crystal & case & method & remark & result \\
\hline
a-SiO2 with a surface OH coverage of 4.1 per nm² & reaction [C4H10O2Si]H* + MoCl5 → [C4H10O2Si]MoCl4* + HCl at a full inhibitor layer of butyltrihydroxysilane (bound by Si(nBu)(OH)3 + H* → SiC4H11O2* + H2O; 2.8 per nm²), 1.45 nm² supercell, gas pressure 10 Pa & transition-state theory on HSE06-D3(BJ)//r2SCAN+rVV10 & not checked against measurements; one patch of a glass that a learned potential made; the separated products may be too high; the slab has a lower form; with estimated vibrations & Ea for desorption of the gaseous product (Arrhenius, 400 °C) 0.21 eV; base-10 logarithm of the product desorption rate constant in s⁻¹ at 400 °C 12.8 \\
amorphous Al2O3 with 7.2 OH per nm² & reaction Mo(MeCp)(CO)2(NO) → Mo(MeCp)(CO)(NO)* + CO (Mo(MeCp)(CO)2(NO) = dicarbonyl(methylcyclopentadienyl)(nitrosyl)molybdenum) at a full inhibitor layer of (dimethylamino)trimethylsilane (bound by SiMe3(NMe2) + H* → SiC3H9* + C2H7N; 2.7 per nm²), less one molecule per cell,, 1.11 nm² cell, gas at 10 Pa & transition-state theory on optB88-vdW//r2SCAN+rVV10 & not checked against measurements; one patch of a glass that a learned potential made; the slab has a lower form; with estimated vibrations & Ea for desorption of the gaseous product (Arrhenius, 250 °C) 0.37 eV; base-10 logarithm of the product desorption rate constant in s⁻¹ at 250 °C 10.3 \\
a-TiO2 with a surface OH coverage of 4.1 per nm² & reaction O-H* + Ru(EtCp)2 → O-Ru(EtCp)* + EtCpH (Ru(EtCp)2 = bis(ethylcyclopentadienyl)ruthenium) at a full inhibitor layer of acetic acid (bound by AcOH + OH* → C2H3O2* + H2O; 4.1 per nm²), less one molecule per cell,, 1.46 nm² supercell, gas pressure 10 Pa & transition-state theory on HSE06-D3(BJ)//r2SCAN+rVV10 & not checked against measurements; one patch of a glass that a learned potential made; the separated products may be too high; with estimated vibrations & Ea for desorption of the gaseous product (Arrhenius, 250 °C) 1.81 eV; base-10 logarithm of the product desorption rate constant in s⁻¹ at 250 °C 0.8 \\
bare TiN(100) & reaction [CH3O]* + Hf(NMe2)4 → NMe2* + [CH3O]Hf(NMe2)3 (Hf(NMe2)4 = tetrakis(dimethylamido)hafnium) at a full inhibitor layer of trimethoxy(propyl)silane (bound by Si(nPr)(OMe)3 → SiC5H13O2* + CH3O*; 1.7 per nm²), less one molecule per cell,, 1.78 nm² cell, gas at 10 Pa & transition-state theory on r2SCAN+rVV10 & not checked against measurements; in the adsorbed product the ligand only bridges to the surface; with estimated vibrations & Ea for desorption of the gaseous product (Arrhenius, 250 °C) 1.33 eV; log10(A_des / s⁻¹) for the gaseous product at 250 °C 22.6; base-10 logarithm of the product desorption rate constant in s⁻¹ at 250 °C 9.8 \\